* Hf2CO (P4/mmm): PBEsol B0 248 GPa
* Ti7In (Fm-3m): LDA (remark: doubtful: it includes the strain energy of another functional's geometry) ΔHf 0.00 eV/atom
* AgSr2LaSe4 (P2/m), fixed NaSr2LaSe4 cell: r2SCAN avg. NN distance rNN 3.041 Å, mean Ag-site bond distance (CN = 6) 3.062 Å
* YLu3Zr2P6 (Amm2), ε_biax = -0.75% in the (010) plane: SOGGA DOS within ~0.4 eV of EF 0.268 states/eV per atom
* Ti6NbAlC4 (P-6m2): PBEsol B0 174 GPa
* Ru2Al3 (P-3m1): HSE06 ΔHf -0.56 eV/atom
* pyrite-type titania (Pa-3): r2SCAN highest phonon frequency at q = 0 for the cell used in the calculation 686.0 1/cm
* VSbO5 (C2/c): PBEsol εs 10.5
* SrPt2B2N (I4/mmm), at 5 GPa: PET-OMat-S (machine-learned potential) lowest zone-center optical phonon frequency (negative if imaginary) 91.00 1/cm
* CuSiSO2 (Pmc21), at a pressure of 1 GPa: r2SCAN+D3(BJ) lattice parameter a 2.906 Å, theoretical density 3.783 g/cm^3, avg. NN distance rNN 1.802 Å, shortest O–X distance (X in the first shell) 1.599 Å, longest O–neighbour distance in the first coordination sphere 1.661 Å, volume strain εV -2.925 %
* PdCuSb2 (P-3m1): rSCAN (remark: doubtful: it includes the strain energy of another functional's geometry) ΔHf -0.21 eV/atom
* ScCuSn (P63mc): LDA (remark: doubtful: it includes the strain energy of another functional's geometry) ΔHf -0.61 eV/atom
* tin(II) sulfide (SnS) (P3m1), ε_biax = +1.5% in the (0001) plane, all other strains zero: LDA (VWN) computed band gap 0.39 eV; vs lab value: unstrained SnS (orthorhombic, Pnma): band gap 1.08 eV (single crystal, 300 K, indirect, optical absorption)
* barium hexafluorozirconate (BaZrF6) (Cmme), ε_biax = -1.5% in the (001) plane: HSE06 computed direct band gap 8.833 eV, elastic strain energy 2.423 meV/atom, average in-plane normal stress (+ tensile, − compressive) -1.678 GPa
* Fr2NbSeBr5 (I4mm): HSE06 electron effective mass m* 1.75 m_0
* Cd2GeSe4 (I-42m), ε_biax = +2.4% in the (001) plane: LDA volume 26.6 Å^3/atom
* Mg6Ga2N (Fm-3m): PET-OMAD-S (machine-learned potential) (remark: without LO-TO splitting) highest phonon wavenumber at q = 0 (without LO–TO splitting) 485 1/cm
* RbRhF6 (R-3m): HSEsol computed band gap 1.90 eV
* Sc2AlN3 (I4/mmm), ε_biax = -1% in the (001) plane: PBE0 computed direct band gap 2.172 eV
* magnesium boron nitride (Mg3BN3) (P4/mmm): r2SCAN computed direct band gap 0.871 eV
* Pt4SiGe3 (Cm): r2SCAN volume 17.1 Å^3/atom
* Ni2GeSi (Pmn21): PBEsol Debye characteristic temperature from elastic data 456.8 K
* TiTaAl2 (Cmmm): MS1 ΔHf -0.34 eV/atom
* Mo2WTiSi4 (Pmm2): PBEsol volume 14.5 Å^3/atom